Calculated properties

1. γ′-Cu3Al, temp. 600 K: r²SCAN (remark: metallic, and in good metals electrons carry most of the heat; by r2SCAN, their part is 170 W/(m K) at 300 K; the lattice part leaves out scattering by electrons, so may be too high) a-axis phonon thermal conductivity κ_ph 3.3 W/m-K, phonon thermal conductivity along b 3.5 W/m-K, c-axis phonon thermal conductivity k_ph 3.1 W/m-K
2. K2LiBO3 (C2, #5), temp. 300 K: r²SCAN lattice thermal conductivity 0.96 W/m-K, lattice thermal conductivity κ_pure of isotopically pure material 0.97 W/m-K, phonon thermal conductivity κ_ph in grains of size 100 nm 0.90 W/m-K, lattice thermal diffusivity α_L 0.43 mm²/s, volumetric heat capacity at constant volume 2.21 MJ/(m³ K), heat-capacity-weighted anharmonic phonon linewidth as a percentage of frequency 6.7
3. Cs2SnGe3O9 (P63/m), at 600 K: r²SCAN lattice thermal conductivity 1.1 W/m-K, lattice thermal conductivity κ_pure of isotopically pure material 1.2 W/m-K, phonon thermal conductivity κ_ph in grains of size 100 nm 1.1 W/m-K, lattice thermal diffusivity α_L 0.49 mm²/s, volumetric heat capacity at constant volume 2.34 MJ/(m³ K), heat-capacity-weighted anharmonic phonon linewidth as a percentage of frequency 7.8
4. Mg3BN3 (P63/m, #176), temp. 600 K: r²SCAN lattice thermal conductivity 6.6 W/m-K, lattice thermal conductivity κ_pure of isotopically pure material 6.7 W/m-K, phonon thermal conductivity κ_ph in grains of size 100 nm 5.0 W/m-K, lattice thermal diffusivity α_L 1.8 mm²/s, volumetric heat capacity at constant volume 3.60 MJ/(m³ K), heat-capacity-weighted anharmonic phonon linewidth as a percentage of frequency 2.7
5. FePdSbO6 (P-31c, #163), temp. 600 K: r²SCAN+U lattice thermal conductivity 5.9 W/m-K, lattice thermal conductivity κ_pure of isotopically pure material 5.9 W/m-K, phonon thermal conductivity κ_ph in grains of size 100 nm 4.6 W/m-K, lattice thermal diffusivity α_L 1.7 mm²/s, volumetric heat capacity at constant volume 3.49 MJ/(m³ K), heat-capacity-weighted anharmonic phonon linewidth as a percentage of frequency 2.0
6. InSb, temp. 300 K: r²SCAN+rVV10 lattice thermal conductivity 16 W/m-K, lattice thermal conductivity κ_pure of isotopically pure material 16 W/m-K, phonon thermal conductivity κ_ph in grains of size 100 nm 5.6 W/m-K, lattice thermal diffusivity α_L 14 mm²/s, volumetric heat capacity at constant volume 1.16 MJ/(m³ K), heat-capacity-weighted anharmonic phonon linewidth as a percentage of frequency 1.0; vs expt.: thermal conductivity 0.16 W/(cm K) (300 K, lattice part, n-type)
7. NiSnTeO6 (P-31c, #163), temp. 300 K: r²SCAN+U lattice thermal conductivity 25 W/m-K, lattice thermal conductivity κ_pure of isotopically pure material 25 W/m-K, phonon thermal conductivity κ_ph in grains of size 100 nm 11 W/m-K, lattice thermal diffusivity α_L 8.9 mm²/s, volumetric heat capacity at constant volume 2.75 MJ/(m³ K), heat-capacity-weighted anharmonic phonon linewidth as a percentage of frequency 0.78
8. BaNiP2O7 (P-1, #2), temp. 600 K: r²SCAN+U lattice thermal conductivity 1.3 W/m-K, lattice thermal conductivity κ_pure of isotopically pure material 1.3 W/m-K, phonon thermal conductivity κ_ph in grains of size 100 nm 1.2 W/m-K, lattice thermal diffusivity α_L 0.49 mm²/s, volumetric heat capacity at constant volume 2.77 MJ/(m³ K), heat-capacity-weighted anharmonic phonon linewidth as a percentage of frequency 4.3
9. chalcopyrite Ga0.5Al0.5As (I-42d, #122), temp. 600 K: r²SCAN a-axis phonon thermal conductivity κ_ph 18 W/m-K, phonon thermal conductivity along b 18 W/m-K, c-axis phonon thermal conductivity k_ph 17 W/m-K
10. BiZrO4 (P-1, #2), temp. 300 K: r²SCAN a-axis phonon thermal conductivity κ_ph 2.5 W/m-K, phonon thermal conductivity along b 2.3 W/m-K, c-axis phonon thermal conductivity k_ph 2.2 W/m-K
11. double perovskite La2NiPtO6, temp. 300 K: r²SCAN+U lattice thermal conductivity 4.7 W/m-K, lattice thermal conductivity κ_pure of isotopically pure material 4.7 W/m-K, phonon thermal conductivity κ_ph in grains of size 100 nm 3.1 W/m-K, lattice thermal diffusivity α_L 1.8 mm²/s, volumetric heat capacity at constant volume 2.69 MJ/(m³ K), heat-capacity-weighted anharmonic phonon linewidth as a percentage of frequency 2.5
12. Eu4OBr6 (P63mc), at 300 K: r²SCAN+rVV10 lattice thermal conductivity 0.65 W/m-K, lattice thermal conductivity κ_pure of isotopically pure material 0.65 W/m-K, phonon thermal conductivity κ_ph in grains of size 100 nm 0.55 W/m-K, lattice thermal diffusivity α_L 0.45 mm²/s, volumetric heat capacity at constant volume 1.44 MJ/(m³ K), heat-capacity-weighted anharmonic phonon linewidth as a percentage of frequency 3.4
13. Mg2SnSiP4 (I-4, #82), temp. 300 K: r²SCAN a-axis phonon thermal conductivity κ_ph 17 W/m-K, phonon thermal conductivity along b 17 W/m-K, c-axis phonon thermal conductivity k_ph 17 W/m-K
14. Sn2WO5 (P21/c, #14), temp. 600 K: r²SCAN+rVV10 a-axis phonon thermal conductivity κ_ph 0.96 W/m-K, phonon thermal conductivity along b 0.50 W/m-K, c-axis phonon thermal conductivity k_ph 1.2 W/m-K
15. GaCrGeO6 (P42nm, #102), temp. 600 K: r²SCAN+U lattice thermal conductivity 5.4 W/m-K, lattice thermal conductivity κ_pure of isotopically pure material 5.4 W/m-K, phonon thermal conductivity κ_ph in grains of size 100 nm 4.5 W/m-K, lattice thermal diffusivity α_L 1.3 mm²/s, volumetric heat capacity at constant volume 3.98 MJ/(m³ K), heat-capacity-weighted anharmonic phonon linewidth as a percentage of frequency 4.9
16. FeTa2S6 (Cm), at 600 K: r²SCAN+rVV10 a-axis phonon thermal conductivity κ_ph 15 W/m-K, phonon thermal conductivity along b 15 W/m-K, c-axis phonon thermal conductivity k_ph 2.7 W/m-K